First-principles data

An In atom (with a share of the trapped electrons; neighbours O at 2.20, 2.23 and 2.25 Å; nearest metal Zn at 2.72 Å; 1.54 Å from the defect) at an O vacancy (charge 0; the missing O was bonded to 3 In and 1 Zn; nearest metals In at 1.5 Å, Zn at 1.8 Å, In at 2.3 Å, In at 2.9 Å and Zn at 3.3 Å) in amorphous In-Ga-Zn oxide (In:Ga:Zn = 5:1:6) was studied in r2SCAN ΔSCF (remark: not checked against measurements; a learned potential made the glass), where its core-level In 3d binding-energy shift (relative to its element's mean in the defect-free film) equals -0.03 eV.
Within LAK ΔSCF on r2SCAN geometries, an In atom (with a share of the trapped electrons; neighbours O at 2.10, 2.12, 2.16 and 2.27 Å; nearest metal In at 2.67 Å; 4.92 Å from the defect) at interstitial H (charge -1; as a hydroxyl; nearest metals Ga at 2.6 Å, In at 2.7 Å, In at 2.7 Å, In at 2.9 Å and Zn at 3.0 Å) in underdense amorphous InGaZnO4 of density 5.24 g/cm³ (remark: not checked against measurements; a learned potential made the glass; metals trap two of the electrons, and in HSE06 such forms are almost never as stable as charge +1; includes a lasting rearrangement of the glass; without the cell's charged background, about 0.2 eV higher per unit of positive charge) is found to have a core-level In 3d binding-energy shift (relative to its element's mean in the defect-free film) of -0.61 eV.
An In atom (neighbours O at 1.98, 2.05, 2.08 and 2.10 Å; nearest metal Ga at 3.17 Å; 3.45 Å from the defect) at interstitial H (charge +1; as a hydroxyl; nearest metals In at 2.6 Å, In at 2.6 Å, Ga at 2.7 Å, In at 3.1 Å and Zn at 3.2 Å) in amorphous In-Ga-Zn-O (In:Ga:Zn = 10:1:1) was studied in HSE06 ΔSCF on r2SCAN geometries (remark: not checked against measurements; a learned potential made the glass; without the cell's charged background, about 0.2 eV higher per unit of positive charge), where its core-level In 3d binding-energy shift (relative to its element's mean in the defect-free film) equals 0.25 eV.
Within r2SCAN ΔSCF, an In atom (neighbours O at 2.03, 2.12, 2.26 and 2.27 Å; H at 1.74 Å; nearest metal In at 3.15 Å; 1.74 Å from the defect) at an O vacancy holding two H (charge 0; as two H on metals; the missing O was bonded to 4 In; nearest metals In at 2.1 Å, In at 2.4 Å, In at 2.7 Å, In at 2.8 Å and In at 3.5 Å) in In2O3 in the amorphous state (remark: not checked against measurements; a learned potential made the glass; includes a lasting rearrangement of the glass) is found to have a core-level In 3d binding-energy shift (relative to its element's mean in the defect-free film) of 0.35 eV.
An In atom (with a share of the trapped electrons; neighbours O at 2.11, 2.17, 2.28, 2.40 and 2.44 Å; nearest metal Zn at 2.81 Å; 2.78 Å from the defect) at interstitial H (charge -1; as a hydroxyl; nearest metals Ga at 2.3 Å, Zn at 2.5 Å, In at 2.7 Å, In at 2.8 Å and Zn at 2.8 Å) in amorphous In-Ga-Zn-O (In:Ga:Zn = 2:1:1) was studied in r2SCAN ΔSCF (remark: not checked against measurements; a learned potential made the glass; it may ionize in a larger cell; metals trap two of the electrons, and in HSE06 such forms are almost never as stable as charge +1; includes a lasting rearrangement of the glass; without the cell's charged background, about 0.2 eV higher per unit of positive charge), where its core-level In 3d binding-energy shift (relative to its element's mean in the defect-free film) equals -0.03 eV.
Within r2SCAN ΔSCF, an In atom (with a share of the trapped electrons; neighbours O at 2.10, 2.12, 2.29 and 2.55 Å; nearest metal In at 2.84 Å; 2.72 Å from the defect) at interstitial H (charge -1; as a hydroxyl; nearest metals Ga at 2.4 Å, In at 2.6 Å, Zn at 2.7 Å, In at 2.7 Å and In at 2.9 Å) in amorphous In-Ga-Zn-O (In:Ga:Zn = 3:1:2) (remark: not checked against measurements; a learned potential made the glass; metals trap two of the electrons, and in HSE06 such forms are almost never as stable as charge +1; includes a lasting rearrangement of the glass; without the cell's charged background, about 0.2 eV higher per unit of positive charge) is found to have a core-level In 3d binding-energy shift (relative to its element's mean in the defect-free film) of -0.08 eV.
Within HSE06 ΔSCF on r2SCAN geometries, an In atom (neighbours O at 2.01, 2.07, 2.10, 2.24 and 2.35 Å; nearest metal Zn at 2.99 Å) in amorphous ternary oxide containing indium and zinc in a mole ratio of 1 to 1 (melt-quench model no. 2, without defects) (remark: not checked against measurements; a learned potential made the glass) is found to have a core-level In 3d binding-energy shift (relative to its element's mean in the defect-free film) of 0.07 eV.
An In atom (with a share of the trapped electrons; neighbours O at 2.08, 2.16 and 2.18 Å; nearest metal Ga at 2.69 Å; 3.93 Å from the defect) at interstitial H (charge -1; as a hydroxyl; nearest metals In at 2.4 Å, In at 2.5 Å, In at 2.9 Å, Ga at 2.9 Å and Ga at 3.3 Å) in amorphous In-Ga-Zn-O (In:Ga:Zn = 3:1:1) was studied in r2SCAN ΔSCF (remark: not checked against measurements; a learned potential made the glass; metals trap two of the electrons, and in HSE06 such forms are almost never as stable as charge +1; without the cell's charged background, about 0.2 eV higher per unit of positive charge), where its core-level In 3d binding-energy shift (relative to its element's mean in the defect-free film) equals -0.50 eV.
An In atom (with a share of the trapped electrons; neighbours O at 2.14, 2.17, 2.19 and 2.36 Å; nearest metal Zn at 2.94 Å; 1.86 Å from the defect) at an O vacancy (charge 0; the missing O was bonded to 1 In and 3 Zn; nearest metals Zn at 1.6 Å, Zn at 1.8 Å, In at 1.9 Å, Zn at 3.1 Å and Zn at 3.2 Å) in amorphous ternary oxide containing indium and zinc in a mole ratio of 1 to 3 was studied in r2SCAN ΔSCF (remark: not checked against measurements; a learned potential made the glass; it may ionize in a larger cell), where its core-level In 3d binding-energy shift (relative to its element's mean in the defect-free film) equals -0.50 eV.
Within PBEsol ΔSCF on HSE06 geometries, an In atom (bonded to 4 O at 2.12 to 2.36 Å and 1 Si at 2.65 Å; 1.9 Å from the defect's centre; 1.1 Å into the amorphous InGaZnO4 from the interface) at an O vacancy (charge 0; 0.4 Å into the amorphous SiO2 from the interface) in a stack of amorphous SiO2 on amorphous InGaZnO4 (model 2) (remark: atoms' shifts narrowly missed their lab check; one small model of the interface; includes a wider rearrangement of the stack) is found to have a core-level In 3d binding-energy shift (relative to the same atom without the defect) of -0.21 eV, an initial-state part of the In 3d shift (relative to the same atom without the defect) of 0.05 eV and a final-state (screening) part of the In 3d shift (relative to the same atom without the defect) of -0.26 eV.
Within r2SCAN ΔSCF, an In atom (with a share of the trapped electrons; neighbours O at 2.22, 2.26, 2.30, 2.34 and 2.35 Å; nearest metal Zn at 2.60 Å; 2.82 Å from the defect) at interstitial H (charge -1; as a hydroxyl; nearest metals Zn at 2.5 Å, In at 2.8 Å, In at 2.8 Å, Ga at 3.0 Å and Ga at 3.1 Å) in amorphous In-Ga-Zn-O (In:Ga:Zn = 4:1:1) (remark: not checked against measurements; a learned potential made the glass; it may ionize in a larger cell; metals trap two of the electrons, and in HSE06 such forms are almost never as stable as charge +1; without the cell's charged background, about 0.2 eV higher per unit of positive charge) is found to have a core-level In 3d binding-energy shift (relative to its element's mean in the defect-free film) of -0.47 eV.
An In atom (with a share of the trapped electrons; neighbours O at 2.11, 2.15, 2.42 and 2.63 Å; nearest metal Zn at 2.56 Å; 1.63 Å from the defect) at an O vacancy (charge 0; the missing O was bonded to 1 In and 3 Zn; nearest metals In at 1.6 Å, Zn at 1.8 Å, Zn at 2.3 Å, Zn at 2.4 Å and Ga at 3.6 Å) in amorphous In-Ga-Zn-O (In:Ga:Zn = 1:1:2) was studied in r2SCAN ΔSCF (remark: not checked against measurements; a learned potential made the glass), where its core-level In 3d binding-energy shift (relative to its element's mean in the defect-free film) equals -0.09 eV.